First-principles data

Q: What does r²SCAN give for SnSiGe2 (space group Pmn2_1)?
A: The mean distance from Si to its 4 nearest neighbours is 2.472 Å.

Q: What does r²SCAN give for Ge4Si (space group C2/m)?
A: The mean distance from Si to its 4 nearest neighbours is 2.407 Å.

Task: estimate the r²SCAN result for SnSi4O9 (space group C2).
Answer: mean distance from Si to its 4 nearest neighbours 1.662 Å

Task: estimate the r²SCAN result for the tin silicide Sn2Si3 (space group C2/m).
Answer: mean distance from Si to its 4 nearest neighbours 2.477 Å

Q: What does GGA-PBEsol give for SnSiO4 (space group P1)?
A: The mean distance from Si to its 4 nearest neighbours is 1.630 Å.

Task: estimate the r²SCAN result for Sn5SiO12 (space group Cm).
Answer: mean distance from Si to its 4 nearest neighbours 1.644 Å and mean distance from Sn to its 4 nearest neighbours 1.970 Å

Q: What does r²SCAN give for SrPtSiGe2 (space group Fmm2)?
A: The mean distance from Si to its 4 nearest neighbours is 2.577 Å.

Q: What does r²SCAN give for PtSiGe (space group Pmn2_1)?
A: The mean distance from Si to its 4 nearest neighbours is 2.431 Å.

Task: estimate the r²SCAN result for Sr2Ru4SiGe3 (space group Amm2).
Answer: mean distance from Si to its 4 nearest neighbours 2.344 Å

Task: estimate the r²SCAN result for SiGeN2O (space group P1).
Answer: mean distance from Si to its 4 nearest neighbours 1.710 Å

Q: What does r²SCAN give for gittinsite (CaZrSi2O7)?
A: The mean distance from Si to its 4 nearest neighbours is 1.630 Å.

Q: What does r²SCAN give for La2Co4B2SiGe (space group Amm2)?
A: The mean distance from Si to its 4 nearest neighbours is 2.221 Å.

Task: estimate the r²SCAN result for the lead silicide PbSi3 (space group C2/m).
Answer: mean distance from Si to its 4 nearest neighbours 2.470 Å

Q: What does r²SCAN give for Si2GeO6 (space group Cc)?
A: The mean distance from Si to its 4 nearest neighbours is 1.618 Å and the mean distance from Ge to its 4 nearest neighbours is 1.734 Å.

Q: What does r²SCAN give for Sn2SiGe5 (space group Cm)?
A: The mean distance from Si to its 4 nearest neighbours is 2.481 Å and the mean distance from Ge to its 4 nearest neighbours is 2.523 Å.

Q: What does r²SCAN give for Cu4SnSiS6 (space group Cm)?
A: The mean distance from Si to its 4 nearest neighbours is 2.165 Å and the mean distance from Sn to its 4 nearest neighbours is 2.446 Å.

Task: estimate the r²SCAN result for SiGe5P8 (space group Cc).
Answer: mean distance from Si to its 4 nearest neighbours 2.260 Å and mean distance from Ge to its 4 nearest neighbours 2.341 Å

Q: What does r²SCAN give for Sn7Ge6Si3 (space group Pm)?
A: The mean distance from Si to its 4 nearest neighbours is 2.488 Å.

Task: estimate the r²SCAN result for SnSi5N8 (space group Pm).
Answer: mean distance from Si to its 4 nearest neighbours 1.752 Å and mean distance from Sn to its 4 nearest neighbours 1.965 Å

Q: What does r²SCAN give for GeSn2Si (space group Cm)?
A: The mean distance from Si to its 4 nearest neighbours is 2.594 Å and the mean distance from Sn to its 4 nearest neighbours is 2.694 Å.

Task: estimate the r²SCAN result for Sn4Si3Ge3 (space group Cm).
Answer: mean distance from Si to its 4 nearest neighbours 2.507 Å and mean distance from Ge to its 4 nearest neighbours 2.523 Å

Task: estimate the r²SCAN result for Si2GeP4 (space group Imma).
Answer: mean distance from Si to its 4 nearest neighbours 2.337 Å

Task: estimate the GGA-PBEsol result for SiGe3O8 (space group C2).
Answer: mean distance from Si to its 4 nearest neighbours 1.631 Å and mean distance from Ge to its 4 nearest neighbours 1.750 Å

Task: estimate the r²SCAN result for Cs4SiGeS6 (space group Cm).
Answer: mean distance from Si to its 4 nearest neighbours 2.147 Å and mean distance from Ge to its 4 nearest neighbours 2.231 Å